formula  space group  functional  remark  directional harmonic mean hole mass ⟨1/mh*⟩⁻¹ [m_0]
ScCu2AlO4  P-3m1  LDA  doubtful  1.057
RbAlSi  P-6m2  r2SCAN  doubtful  0.268